Calculated properties

When interstitial O in zinc-blende InP (F-43m) (in its lowest form at each charge) is calculated with r2SCAN, the algebraically smallest eigenvalue of Pij, the elastic dipole tensor, in the 0 charge state (positive if the crystal expands) is 2.9 eV, the intermediate eigenvalue of the elastic dipole tensor in charge state 0 (positive for lattice expansion) is 3.1 eV and the largest eigenvalue of the defect force-dipole tensor at charge 0 (positive when the defect expands the lattice) is 11.7 eV.
When interstitial oxygen (O_{i}) in tetragonal rutile SnO2 (in its lowest form at each charge) is calculated with DD-r²SCAN (remark: not checked against measurements), the min eig(Pij), elastic dipole tensor, q = +2, EF − E_VBM = 0 (positive for expansion) is 6.2 eV, the elastic dipole P_mid (intermediate eigenvalue, positive for outward expansion of the crystal), charge +2, EF = VBM is 10.7 eV and the maximum eigenvalue of the elastic dipole tensor Pij for q = +2 and EF = E_VBM (positive = expansive) is 14.4 eV.
When the carbon-carbon pair (C_{i}–C_{Si}) in diamond cubic Si (in its lowest form at each charge) is calculated with HSE06 (remark: the spin is unsure), the algebraically smallest eigenvalue of Pij, the elastic dipole tensor, in the 0 charge state (positive if the crystal expands) is -9.1 eV, the intermediate eigenvalue of the elastic dipole tensor in charge state 0 (positive for lattice expansion) is -9.1 eV and the largest eigenvalue of the defect force-dipole tensor at charge 0 (positive when the defect expands the lattice) is 5.8 eV.
We ran r2SCAN on substitutional zirconium on the copper site (Zr_{Cu}) in θ-Al2Cu (remark: not checked against measurements) and found that its lowest principal elastic dipole moment (positive sign: defect expands the lattice) is 3.3 eV, its second-largest principal component of the elastic dipole tensor (positive if the defect expands the lattice) is 14.2 eV and its largest eigenvalue of the defect force-dipole tensor (positive when the defect expands the lattice) is 25.3 eV.